DFT results

- amorphous oxide of In and Ga in the atomic ratio 1:5, O atom (of those within 4 Å) whose 1s level changes most at an O vacancy (charge 0): r²SCAN with a full core hole (remark: such values missed their lab check; a learned potential made the glass; some sites include a lasting rearrangement of the glass) centroid of the O K-edge absorption (over 528 to 548 eV, with 1 eV broadening, calibrated to ZnO's measured peak, mean over the 15 sites where it's bonded to 3 Ga) 538.88 eV, centroid of the O K-edge absorption (over 528 to 548 eV, with 1 eV broadening, calibrated to ZnO's measured peak, mean over the 11 sites where it's bonded to 1 In and 2 Ga) 538.68 eV, shift of the onset of the O K-edge absorption (relative to the same atom without the defect, mean over 32 sites) -0.39 eV, shift of the onset of the O K-edge absorption (relative to the same atom without the defect, lowest of 32 sites) -1.32 eV, shift of the onset of the O K-edge absorption (relative to the same atom without the defect, highest of 32 sites) 0.46 eV, scatter (1σ) of the shift of the onset of the O K-edge absorption (over 32 sites) 0.46 eV
- amorphous oxide of In and Zn in the atomic ratio 1:5, O atom (of those within 4 Å) whose 1s level changes most at an O vacancy (charge 0): r²SCAN with half a core hole (remark: such values missed their lab check; a learned potential made the glass; some sites may ionize in a larger cell; some sites include a lasting rearrangement of the glass) centroid of the O K-edge absorption (over 528 to 548 eV, with 1 eV broadening, calibrated to ZnO's measured peak, mean over 24 sites) 538.59 eV, centroid of the O K-edge absorption (over 528 to 548 eV, with 1 eV broadening, calibrated to ZnO's measured peak, lowest of 24 sites) 538.09 eV, centroid of the O K-edge absorption (over 528 to 548 eV, with 1 eV broadening, calibrated to ZnO's measured peak, highest of 24 sites) 539.04 eV, scatter (1σ) of the centroid of the O K-edge absorption (over 24 sites) 0.26 eV, centroid of the O K-edge absorption (over 528 to 548 eV, with 1 eV broadening, calibrated to ZnO's measured peak, mean over the 9 sites where it's bonded to 1 In and 3 Zn) 538.55 eV, centroid of the O K-edge absorption (over 528 to 548 eV, with 1 eV broadening, calibrated to ZnO's measured peak, mean over the 8 sites where it's bonded to 4 Zn) 538.72 eV
- amorphous InGaZnO4 of low density (5.24 g/cm³), random O atom, defect-free: LAK with a full core hole on r²SCAN geometries (remark: such values missed their lab check; a learned potential made the glass) centroid of the O K-edge absorption (over 528 to 548 eV, with 1 eV broadening, calibrated to ZnO's measured peak, mean over 64 sites) 538.47 eV, centroid of the O K-edge absorption (over 528 to 548 eV, with 1 eV broadening, calibrated to ZnO's measured peak, lowest of 64 sites) 537.98 eV, centroid of the O K-edge absorption (over 528 to 548 eV, with 1 eV broadening, calibrated to ZnO's measured peak, highest of 64 sites) 539.20 eV, scatter (1σ) of the centroid of the O K-edge absorption (over 64 sites) 0.22 eV, centroid of the O K-edge absorption (over 528 to 548 eV, with 1 eV broadening, calibrated to ZnO's measured peak, mean over the 6 sites where it's bonded to 2 Ga and 1 Zn) 538.60 eV, centroid of the O K-edge absorption (over 528 to 548 eV, with 1 eV broadening, calibrated to ZnO's measured peak, mean over the 3 sites where it's bonded to 3 Ga) 539.01 eV